PBE+D3(BJ) gives monoclinic AgAsBr$_{4}$ (#12) a density ρ of 4.960 g cm⁻³, a nearest-neighbor distance averaged over all atoms of 2.696 Å, a unit-cell edge length a of 12.48 Å, a b of 3.860 Å, a unit-cell parameter c of 7.090 Å and a ∠(a, c) of the conventional cell of 99.98 degrees.

PBE+D3(BJ) gives NaLiNbS2 (P3m1) a density ρ of 3.351 g cm⁻³, a nearest-neighbor distance averaged over all atoms of 2.498 Å, a unit-cell edge length a of 3.400 Å, a unit-cell parameter c of 9.256 Å and a S-site bond distance averaged over the first neighbor shell of 2.547 Å.

Measurements on unstrained MnSi (P213) find a density of 5.82 g/cm³. DFT-PBE gives FeSi-type MnSi (+1% (001) biaxial strain) a density ρ of 5.855 g cm⁻³, a nearest-neighbor distance averaged over all atoms of 2.296 Å, a shortest bond length from Mn to its first coordination sphere of 2.296 Å, a longest Mn–neighbour distance in the first coordination sphere of 2.801 Å and an out-of-plane strain normal to (001) of -0.575 %.

DFT-PBEsol predicts that monoclinic La$_{5}$N$_{4}$Sb (#12) has a density ρ of 6.601 g cm⁻³, a nearest-neighbor distance averaged over all atoms of 2.543 Å, a unit-cell edge length a of 12.31 Å, a b of 3.680 Å, a unit-cell parameter c of 10.87 Å and a ∠(a, c) of the conventional cell of 117.0 degrees.

DFT-PBE predicts that tetragonal SnTiHf$_{2}$O$_{8}$ (#111) has a density ρ of 8.205 g cm⁻³, a nearest-neighbor distance averaged over all atoms of 1.984 Å, a unit-cell edge length a of 5.140 Å, a unit-cell parameter c of 4.991 Å and a ⟨d⟩ from the Sn site to its 8 NNs of 2.264 Å.

rev-vdW-DF2 predicts that Zr3S4Se2 (P3m1) has a density ρ of 4.434 g cm⁻³, a nearest-neighbor distance averaged over all atoms of 2.594 Å, a unit-cell edge length a of 3.691 Å, a unit-cell parameter c of 17.78 Å and a ⟨d⟩ from the Zr site to its 6 NNs of 2.610 Å.

DFT-r2SCAN gives Sn6Pb2SSe5Te2 (Pm) a density ρ of 6.334 g cm⁻³, a nearest-neighbor distance averaged over all atoms of 2.759 Å, a unit-cell edge length a of 9.325 Å, a b of 4.248 Å, a unit-cell parameter c of 12.83 Å and a ∠(a, c) of the conventional cell of 111.1 degrees.

DFT-PBEsol predicts that rhombohedral BiNbLi$_{2}$O$_{6}$ (#146) (ordered R3 structure with 50% unlike-atom pairs) has a density ρ of 5.357 g cm⁻³, a nearest-neighbor distance averaged over all atoms of 1.948 Å, a unit-cell edge length a of 5.385 Å and a unit-cell parameter c of 30.49 Å.